{"compound": "BaSr2In6O12", "space_group": "P-6", "method": "r²SCAN", "nearest neighbours (In–O) [Å]": 2.16, "nearest neighbours (Sr–O) [Å]": 2.48, "nearest neighbours (Ba–O) [Å]": 2.73}
{"compound": "ZnAl2GeN4", "space_group": "I-42m", "method": "GW (G0W0 from r2SCAN)", "calculated least direct gap [eV]": 4.65, "quasiparticle weight at valence top": 0.79, "quasiparticle weight at conduction bottom": 0.82, "calculated band gap with spin-orbit coupling [eV]": 4.63, "calculated least direct gap with spin-orbit coupling [eV]": 4.65}